First-principles data

- amorphous InGaZnO<sub>4</sub> cooled from the melt at 3 K/ps, 24 Ga atoms, defect-free, quenched sample 3: DFT (r2SCAN) (remark: such values missed their lab check; a learned potential made the glass) mean absolute ⁷¹Ga quadrupolar coupling constant C_Q over all sites 14.9 MHz, average absolute ⁷¹Ga NQCC (C_Q) across the 15 sites bonded to 4 O atoms 15.2 MHz, average absolute ⁷¹Ga NQCC (C_Q) across the 9 sites bonded to 5 O atoms 14.2 MHz